Within ωB97X-D3(BJ), the ligand redistribution InF3(g) + TiCl4(g) → InClF2(g) + TiCl3F(g) is found to have a d(In-F) for the reacting bond of reactant 1 of 1.92 Å, an In-F Mayer BO (reacting bond, reactant 1) of 0.91, an In partial charge in the first reactant (Hirshfeld scheme) of 0.99 e, a separation between the Ti and Cl atoms of the second reactant's reacting bond of 2.16 Å, a MBO(Ti–Cl) for the reacting bond in the second reactant of 1.20 and a Hirshfeld (stockholder) charge of titanium in the second reactant of 0.42 e. Within ωB97X-D3(BJ), the entrance-channel complex of the protolysis InF3(g) + HN(CH3)2(g) → In(N(CH3)2)F2(g) + HF(g) (singlet) is found to have a d(In–F) for the bond broken by the reaction of 1.95 Å, a Mayer bond order of the In–F bond broken in the reaction of 0.82, a d(H–N) for the bond broken by the reaction of 1.02 Å, a Mayer bond order of the H–N bond broken in the reaction of 0.95, an In–N distance (bond formed in the reaction) of 2.23 Å and an In–N Mayer BO (bond made in the reaction) of 0.45.